Simulation summary

Within r2SCAN+U, AgF3Ni (R-3c) is found to have an Ag 4d electron count per atom (filled states) of 10, a centroid of the occupied Ag 4d PDOS (E_VBM = 0) of -0.40 eV, a Ni 3d electron count per atom (filled states) of 8.1, a centroid of the occupied Ni 3d PDOS (E_VBM = 0) of -2.33 eV, a F 2p electron count per atom (filled states) of 5.7 and a centroid of the occupied F 2p PDOS (E_VBM = 0) of -3.76 eV.

AgMgP (F-43m) was studied in r2SCAN, where its volume equals 18.9 A^3/atom.

Within r2SCAN, Ag2Au8Al3 (Cmmm) is found to have a volume of 18.6 A^3/atom.

Within r2SCAN, IrSi3U (I4mm) is found to have an Ir–Si nearest-neighbor distance of 2.35 Å and a U–Si nearest-neighbor distance of 3.07 Å.

KMgPO4·H2O (Pmn21) was studied in r2SCAN, where its main component Vzz of the EFG tensor at P equals -2.51 ×10²¹ V/m² and its P-site field-gradient asymmetry parameter equals 0.72.

Within r2SCAN, Ag3Au (I4/mmm) is found to have a real relative permittivity (n² − k²) at 633 nm of -17 and a dielectric loss factor ε″ at 633 nm wavelength of 2.1.

Within r2SCAN, Ir2Si4Y3 (C2/m) is found to have a σ_abs/V for a small spherical nanoparticle in water at λ = 400–700 nm of 19 μm²/μm³ and a σ_abs/V for a small spherical nanoparticle in water at λ = 700–1350 nm of 6.3 μm²/μm³.

MoNiAs (Pnma) was studied in r2SCAN, where its Mo 4d electron count per atom (filled states) equals 5.5, its EF-referenced center of mass of the occupied Mo 4d partial DOS equals -2.86 eV, its Ni 3d electron count per atom (filled states) equals 8.9, its EF-referenced center of mass of the occupied Ni 3d partial DOS equals -2.61 eV, its As 4s electron count per atom (filled states) equals 1.5 and its EF-referenced center of mass of the occupied As 4s partial DOS equals -13.23 eV.

Within r2SCAN, Bi2BrDyO4 (P4/mmm) is found to have a mean Dy Bader volume of 13.0 Å3, a mean Bi Bader volume of 20.2 Å3, a mean O Bader volume of 13.2 Å3 and a mean Br Bader volume of 32.8 Å3.

AuMg6Pt5 (Cmmm) was studied in r2SCAN, where its Pt 5d electron count per atom (filled states) equals 9.4, its EF-referenced center of mass of the occupied Pt 5d partial DOS equals -3.39 eV, its Au 5d electron count per atom (filled states) equals 9.8 and its EF-referenced center of mass of the occupied Au 5d partial DOS equals -5.42 eV.

Ge3Sc8SeTe4 (R-3m) was studied in r2SCAN, where its imaginary part of the interband dielectric function at 0.5 eV equals 2.8, its imaginary part of the interband dielectric function at 0.75 eV equals 2.8, its imaginary part of the interband dielectric function at 1 eV equals 7.0, its imaginary part of the interband dielectric function at 1.25 eV equals 11, its imaginary part of the interband dielectric function at 1.5 eV equals 13 and its imaginary part of the interband dielectric function at 2 eV equals 13.

Within r2SCAN, IrLa3Ni3 (Cmcm) is found to have an unscreened Drude ħω_p of 2.40 eV, a minimum unscreened plasma energy over polarizations of 2.11 eV, a first (lowest) plasmon energy of 10.75 eV, a percentage of solar radiation absorbed by an opaque slab of 42 %, a fraction of daylight transmitted by a 10-nm-thick film of 19 % and a hyperbolic window width of 0.00 eV.

Within r2SCAN+rVV10 shifted to the HSE06 gap, LiMg2InTe4 (I-42m) is found to have a n∞ of 2.41, an ε∞ of 5.79, an index of refraction n for 589 nm light of 2.62, an optical birefringence (λ → ∞) of 0.002, a Δn at 589 nm of 0.007 and an absorption threshold for vertical transitions at α = 1 μm⁻¹ of 2.73 eV.

Ni2Ti2Zn (Immm) was studied in r2SCAN, where its average Ti Bader charge equals 1.32 e, its average Ni Bader charge equals -1.18 e and its average Zn Bader charge equals -0.28 e.

Within r2SCAN, Ga2Ru3Y5 (I213) is found to have a Drude plasma frequency of 1.87 eV, a Fermi-surface rms average of vF of 2.20 ×10⁵ m/s and an electrical resistivity times electron MFP of 33.4 ×10⁻¹⁶ Ω m².

Within r2SCAN+U+rVV10, Cl4Tl2V (I4/mmm) is found to have an ab-plane effective electron mass of 0.45 m₀ and an electron effective mass along the c axis of 22 m₀.

C22H16O (P-1) was studied in r2SCAN+rVV10, where its mean C Bader volume equals 10.5 Å3, its mean H Bader volume equals 6.5 Å3 and its mean O Bader volume equals 17.2 Å3.

Within r2SCAN+U, CrSO4·3H2O (Cc) is found to have a critical temperature for antiferromagnetic order of 4.4 K, a MFA critical temperature Tc of 7.3 K, a Curie–Weiss temperature of -6.7 K, a magnon energy bandwidth of 1.0 meV, a maximum spin-wave velocity of 0.80 km s⁻¹ and a slowest magnon speed of 0.24 km s⁻¹.

Within r2SCAN+rVV10, LuBr3 (lutetium(III) bromide) (R-3) is found to have a magnitude of the Br quadrupole coupling constant of 84.7 MHz and a highest NQR transition frequency for Br of 42.6 MHz.

Ge2Ni6Y3 (Im-3m) was studied in r2SCAN, where its σ_abs/V for a small spherical nanoparticle in water at λ = 400–700 nm equals 18 μm²/μm³ and its σ_abs/V for a small spherical nanoparticle in water at λ = 700–1350 nm equals 3.4 μm²/μm³.

Within r2SCAN, As2MgO8Zn2 (P21/c) is found to have a Zn 3d electron count per atom (filled states) of 9.9, a centroid of the occupied Zn 3d PDOS (E_VBM = 0) of -3.89 eV, an As 4s electron count per atom (filled states) of 0.5, a centroid of the occupied As 4s PDOS (E_VBM = 0) of -8.57 eV, an As 4p electron count per atom (filled states) of 1.2 and a centroid of the occupied As 4p PDOS (E_VBM = 0) of -4.67 eV.

Within r2SCAN+rVV10 shifted to the HSE06 gap, C24H16Mo3N4O9 (C2) is found to have a n∞ of 1.96, an ε∞ of 3.84, an index of refraction n for 589 nm light of 2.06, an optical birefringence (λ → ∞) of 0.452, a Δn at 589 nm of 0.534 and an Abbe number of 13.

Within r2SCAN, KAgPdF6 (P312) is found to have an ab-plane effective electron mass of 11 m₀ and an electron effective mass along the c axis of 11 m₀.

Within r2SCAN, WCo3 (I4/mmm) is found to have a W 5d electron count per atom (filled states) of 5.0, an EF-referenced center of mass of the occupied W 5d partial DOS of -3.64 eV, a Co 3d electron count per atom (filled states) of 7.8 and an EF-referenced center of mass of the occupied Co 3d partial DOS of -2.27 eV.